Formula & Symmetry & Functional & Remark & Result \\
\hline
Sr₂Pt₄GaSi₃ (strontium platinum gallium silicide) & P4̄m2 & r2SCAN & metallic, and in good metals electrons carry most of the heat & Pugh ratio (K/G) 3.43; longitudinal acoustic velocity 4.19 km/s; speed of sound (transverse waves) 1.92 km/s; v_m 2.16 km/s; characteristic Debye temperature Θ 243 K; minimum lattice thermal conductivity 0.64 W/mK \\
Nb₅Ge₃ (niobium germanide) & I4/mcm & r2SCAN & - & average QTAIM charge of Nb 0.73 e; average QTAIM charge of Ge -1.22 e \\
Mn(NH2)2F2 & C2/m & r2SCAN+rVV10 & - & average QTAIM charge of Mn 1.96 e; average QTAIM charge of N -1.21 e; average QTAIM charge of H 0.46 e; average QTAIM charge of F -0.68 e \\
Mg₂CrTiN₄ (magnesium chromium titanium nitride) & P2/m & r2SCAN & - & net spin moment 0.2 μB per atom \\
intermetallic Sc₂Mg₃Fe₂ & Cmmm & r2SCAN & - & largest magnetic moment from the spin density integrated over an atomic sphere 2.45 μB \\
intermetallic Sc₃Co₂Al & P4/mmm & r2SCAN & - & modulus of rigidity 64.0 GPa; Young's modulus E 156 GPa; negative ratio of transverse to axial strain 0.22; crystallographic density D_x 4.57 g/cm^3; bulk modulus of elasticity 91.7 GPa; universal anisotropy 0.24 \\
CsInBrCl & R3m & r2SCAN+rVV10 & - & electron band mass 0.43 m₀ \\
intermetallic Sr₂NiAu₃Sn₄ & P4̄m2 & r2SCAN & - & volume 24 Å³/atom \\
U2PtAl3 & P63/mmc & r2SCAN & - & σ_abs/V for a small spherical nanoparticle in water at λ = 400–700 nm 14 μm²/μm³; σ_abs/V for a small spherical nanoparticle in water at λ = 700–1350 nm 4.0 μm²/μm³ \\
Hf3Ru2Pt & P4/mmm & r2SCAN & - & plasma energy ħω_p 5.00 eV; rms Fermi velocity ⟨v_F²⟩^(1/2) 5.30 ×10⁵ m/s; resistivity–mean free path product (ρλ) 11.2 ×10⁻¹⁶ Ω m²; minimum unscreened plasma frequency 4.58 eV; maximum Drude plasma frequency 5.76 eV; ρλ product along the best axis 8.37 ×10⁻¹⁶ Ω m² \\
AcBiCd₂O₆ (actinium bismuth cadmium oxide) & R3 & r2SCAN shifted to the HSE06 gap & - & long-wavelength refractive index 2.12; ε_inf 4.48; refractive index at a wavelength of 589 nm 2.22; birefringence Δn at long wavelengths 0.050; Δn(589 nm) 0.058; photon energy at which the direct absorption coefficient reaches 1 μm⁻¹ 2.93 eV \\
intermetallic BaSr₂Ca₃ & P4/mmm & r2SCAN & - & crystallographic density D_x 2.34 g/cm^3 \\